DFT results

GeSiO4 (Cmmm), +2% axial strain along [100] at fixed cross-section | PBEsol | average nearest-neighbour interatomic distance: 1.824 angstrom | min. Si–1NN distance: 1.797 angstrom | largest Si–ligand distance in the first coordination shell: 1.841 angstrom
TaAl5 (R-3c) | PBEsol | average DOS within approximately ±0.4 eV of the Fermi level: 0.276 states/eV per atom
SiWO5 (I4mm), at p = 6 GPa | PBE+D3(BJ)+SOC (remark: doubtful) | conduction-band effective mass: 1.02 m_0
HfN (Fm-3m), on the lattice of HfC | PBEsol | average nearest-neighbour interatomic distance: 2.302 angstrom | average of the 6 shortest interatomic distances from the N site: 2.302 angstrom
HfVSi2 (Cmmm), fixed TiVSi2 cell | PBE | density of states at the Fermi level: 0.448 states/eV per atom | Fermi velocity averaged over the Fermi surface: 4.251 10⁵ m/s
SnHfS4 (Cmmm) | MACE-MPA-0 (machine-learned potential) | formation energy per atom: -0.83 eV per atom
AuIn2Sn2 (I4/mmm) | optB88-vdW | average DOS within approximately ±0.2 eV of the Fermi level: 0.468 states/eV per atom
Y2Mn2S7 (Fd-3m), without spin polarization | PBEsol | mean atomic volume: 18.5 Å^3/atom
C, two-dimensional structure, in-plane uniaxial ε = +2%, ⊥ shortest lattice translation | GFN1-xTB (tight binding) | min. optical phonon freq. at Γ (imag. as negative): 775.3 cm-1
NbMoS4, two-dimensional structure, uniaxially strained in-plane by +1.5%, normal to a shortest lattice vector, remaining dimensions unchanged | PBEsol | average DOS within approximately ±0.2 eV of the Fermi level: 0.467 states/eV per atom | elastic strain energy: 2.325 meV/atom | σ2D (uniaxial, tensile positive): 1.775 N/m
Al2AsSb (P-4m2) | WC | hole conductivity effective mass (directional harmonic mean): 0.189 m_0
Ta2NbC3 (P-6m2) | LDA (remark: doubtful: it includes the strain energy of another functional's geometry) | formation energy per atom: -0.21 eV per atom